Calculated properties

AlCl2I(ads) on IrAl(110) with Al/Ir termination by detailed balance with unit sticking on optB88-vdW//rev-vdW-DF2 (remark: the same calculation in rev-vdW-DF2 missed its lab check on binding energies) -> log10 of the desorption rate constant in s⁻¹ (200 °C) -10.3, log10 of the desorption rate constant in s⁻¹ (300 °C) -5.6, log10 of the desorption rate constant in s⁻¹ (400 °C) -2.3